Pt6RhGe(321) surface in #107
functional: r2SCAN
surface formation energy: 1.72 J m-2